DFT results

At the r²SCAN level, tetragonal Sr2MnSbO6 (#87) shows a maximum IR mode intensity of 3084 km/mol per formula unit, a ΣI_IR/V (all modes) of 70.92 km/mol per Å³, a ratio of strongest-line to total infrared intensity (I_max/I_tot) of 35 % and an ω_max(Γ) without LO-TO splitting of 746 cm-1.

According to r2SCAN+U, triclinic Cu5Zn6V6O26 (#2) has a maximum IR mode intensity of 3493 km/mol per formula unit, a ΣI_IR/V (all modes) of 67.42 km/mol per Å³, a ratio of strongest-line to total infrared intensity (I_max/I_tot) of 10 % and an ω_max(Γ) without LO-TO splitting of 948 cm-1.

According to r2SCAN+U, Ba2GdCu3O6 (P4/mmm) has a maximum IR mode intensity of 1781 km/mol per formula unit, a ΣI_IR/V (all modes) of 39.96 km/mol per Å³, a ratio of strongest-line to total infrared intensity (I_max/I_tot) of 25 % and an ω_max(Γ) without LO-TO splitting of 631 cm-1.

According to r²SCAN, cubic Tb2MnSe4 (#227) has a maximum IR mode intensity of 1005 km/mol per formula unit, a ΣI_IR/V (all modes) of 9.50 km/mol per Å³, a ratio of strongest-line to total infrared intensity (I_max/I_tot) of 54 % and an ω_max(Γ) without LO-TO splitting of 201 cm-1.